{"formula": "Ni thermal ALD on Ni(111) with NiCl2 as the precursor and CH3CH2OH as the co-reactant", "case": "doses: 10 Pa for 2 s then 100 Pa for 10 s, with 5 s purges", "xc": "a mean-field microkinetic model on optB88-vdW//rev-vdW-DF2 (worse than guessing on published processes)", "remark": "this model missed its lab check; growth may be false or begin too cold, as the functionals may put it too far downhill; no growth of Ni, with solid NiCl2 favoured", "net growth per cycle of nickel at a deposition temperature of 200 °C [atoms/nm²]": 0.00}
{"formula": "thermal atomic layer deposition of NiSi on the Ni/Si-terminated NiSi(010) surface (axes b < a < c) using NiCl2 followed by SiH4", "case": "doses: 10 Pa for 2 s then 100 Pa for 10 s, with 5 s purges", "xc": "a mean-field microkinetic model on r2SCAN+rVV10//rev-vdW-DF2 (worse than guessing on published processes)", "remark": "this model missed its lab check; growth may be false or begin too cold, as the functionals may put it too far downhill; growth from the precursor alone may be false; some by-products' volatility is assumed; saturation is unsure, as dense layers rebuild the surface; unlimited, CVD-like growth from an endless supply of gas, off the film's composition; the amount may depend on the film's assumed reach", "net growth per cycle of nickel at a deposition temperature of 400 °C [atoms/nm²]": 41, "net growth per cycle of silicon at a deposition temperature of 400 °C [atoms/nm²]": 82}